First-principles data

compound, system, method, remark, result
(2×1) Si(100) with one hydrogen atom chemisorbed on each atom of the surface dimers, "etch step (*O)(*Si)(*SiH)SiH + HCl(g) → (*Si)(*SiH)SiHCl + *OH (HCl breaking the Si-O back bond; O inserted in one of its back bonds), 1.18 nm² cell", r2SCAN+rVV10, -, new Si-Cl bond length in the product 2.11 Å; new O-H bond length in the product 0.97 Å
α-cristobalite SiO2(101) with 4.9 ≡Si-OH per nm² (one OH per surface Si bearing it), "etch step (*O)3Si(OH) + HCl(g) → (*O)3SiCl + H2O(g) (HCl replacing OH), 1.63 nm² cell", r2SCAN+rVV10, -, new Si–Cl bond length in the product 2.02 Å
"Si0.5Ge0.5(100)-(2×1), with one Cl on each dimer atom", "etch step (*Ge)(*Si)SiCl2 + Cl2(g) → (*Si)SiCl3 + *GeCl (Cl2 breaking the Si-Ge back bond; once the site has reacted with 1 Cl2), 1.22 nm² cell", r2SCAN+rVV10, includes the strain of a crowded layer; one random arrangement of the alloy, new Si–Cl bond length in the product 2.08 Å; new Ge–Cl bond length in the product 2.26 Å